Calculated properties

intermetallic Ba2RhIr3Sn4 [P-4m2]
functional: LDA
density of states N(E) averaged over approximately EF ± 0.4 eV: 0.651 states/eV per atom

Sc4Au3Sn [R-3m]
functional: MS-B86bl
density of states N(E) averaged over approximately EF ± 0.4 eV: 0.656 states/eV per atom

barium lanthanum silicide BaLaSi2 [P21/m]
functional: mBEEF
density of states N(E) averaged over approximately EF ± 0.4 eV: 0.649 states/eV per atom

AsSn2Te [P-3m1], point defect V_Sn^0 (next to 6 As), 36-atom cell
functional: r²SCAN
density of states N(E) averaged over approximately EF ± 0.4 eV: 0.421 states/eV per atom

Pt2AlIn2 [Cm]
functional: mTASK
density of states N(E) averaged over approximately EF ± 0.4 eV: 0.185 states/eV per atom

Zr3NiCu2Al3 [P31m], Zn substituting for Cu, 1 in 6
functional: r²SCAN
density of states N(E) averaged over approximately EF ± 0.4 eV: 0.462 states/eV per atom

intermetallic Zr3Sn [Pm-3m], point defect In_Sn, 1 in 8
functional: r²SCAN
density of states N(E) averaged over approximately EF ± 0.4 eV: 1.111 states/eV per atom

A15 PdV3 [Pm-3n], point defect Fe_Pd, 1 in 8
functional: HSE
density of states N(E) averaged over approximately EF ± 0.4 eV: 0.806 states/eV per atom